Calculated properties

Q: What does PBE give for TiWN2 (P3m1)?
A: The heat of formation is -0.8 eV atom⁻¹.

Task: estimate the revPBE result for Lu3Sc5S (P-62m) (remark: doubtful: it includes the strain energy of another functional's geometry).
Answer: heat of formation -0.4 eV atom⁻¹

Q: What does rev-vdW-DF2 give for Ga2PCl (P-6m2)?
A: The heat of formation is -0.3 eV atom⁻¹.

Q: What does PET-OMat-S (machine-learned potential) give for PtNiGeSi (Pmc21)?
A: The heat of formation is -0.4 eV atom⁻¹.

Task: estimate the r2SCAN result for TaBGe2 (P3m1).
Answer: heat of formation 0.3 eV atom⁻¹

Task: estimate the r2SCAN result for ZnInAlO4 (Imma).
Answer: heat of formation -2.3 eV atom⁻¹

Task: estimate the PET-MAD-S 1.6 (machine-learned potential) result for GaAl6PAs6 (Imm2).
Answer: heat of formation -0.6 eV atom⁻¹

Q: What does r2SCAN give for Sc4Y3N7 (C2/m)?
A: The heat of formation is -2.0 eV atom⁻¹.

Task: estimate the LDA result for ordered MoS1.75Se0.25 (Pm).
Answer: heat of formation -1.2 eV atom⁻¹

Task: estimate the rev-vdW-DF2 result for SnZnO2 (Imma).
Answer: heat of formation -1.3 eV atom⁻¹

Task: estimate the SCAN result for Al2PAs (R3m) (remark: doubtful: it includes the strain energy of another functional's geometry).
Answer: heat of formation -0.7 eV atom⁻¹

Task: estimate the LDA result for As4AlGaN3P3 (P3m1).
Answer: heat of formation 0.1 eV atom⁻¹